* InNi2Sb (space group P21, No. 4): PBE a-axis lattice constant 4.962 angstrom, b lattice parameter 5.198 angstrom, unit-cell parameter c 5.254 angstrom, theoretical density 8.724 g/cm^3, average nearest-neighbor distance 2.606 angstrom, angle β between the conventional lattice vectors a and c 96.09 degrees